{"compound": "ordered GaAs₀.₈Sb₀.₂", "space_group": "Cm", "method": "DFT-r2SCAN", "calculated largest gap near E_F [eV]": 0.584, "calculated HOMO-LUMO energy gap ΔE_HL [eV]": 0.584}
{"compound": "B₂SbAs", "space_group": "R3m", "method": "DFT (LDA)", "calculated largest gap near E_F [eV]": 0.643, "calculated HOMO-LUMO energy gap ΔE_HL [eV]": 0.643}
{"compound": "KLaF₄ (potassium lanthanum fluoride)", "space_group": "Pmn2₁", "system": "Ca_K center, site fraction 1/4", "method": "DFT-PBEsol", "calculated largest gap near E_F [eV]": 6.930, "calculated HOMO-LUMO energy gap ΔE_HL [eV]": 0.000}
{"compound": "ordered Hf₀.₅Zr₀.₅NI", "space_group": "R3m", "system": "neutral V_N center (next to 1 Hf and 3 Zr), 24-atom supercell", "method": "DFT-r2SCAN", "remark": "doubtful: the moment doesn't fit the electron count, so bands are partly filled on this k-mesh", "calculated largest gap near E_F [eV]": 0.932, "calculated HOMO-LUMO energy gap ΔE_HL [eV]": 0.000}
{"compound": "ZnO (zinc oxide)", "method": "DFT (LDA)", "calculated largest gap near E_F [eV]": 0.918, "calculated HOMO-LUMO energy gap ΔE_HL [eV]": 0.918, "lab value": "band gap = 3.35 eV (wurtzite, 300 K, direct)"}
{"compound": "K₂Sb₄S₇", "space_group": "C2/c", "system": "neutral V_S center (site 1 of 4), 26-atom supercell", "method": "HSE06@PBE", "calculated largest gap near E_F [eV]": 1.534, "calculated HOMO-LUMO energy gap ΔE_HL [eV]": 1.534}
{"compound": "Ge₂Si", "space_group": "Cm", "method": "DFT-HSE06", "calculated largest gap near E_F [eV]": 1.100, "calculated HOMO-LUMO energy gap ΔE_HL [eV]": 1.100}
{"compound": "alpha-HFeO₂", "system": "neutral Hᵢ center, 32-atom supercell", "method": "HSEsol", "calculated largest gap near E_F [eV]": 1.381, "calculated HOMO-LUMO energy gap ΔE_HL [eV]": 0.679, "total spin magnetic moment of the cell [Bohr magnetons]": 1, "maximum atom-resolved spin moment [Bohr magnetons]": 4.180}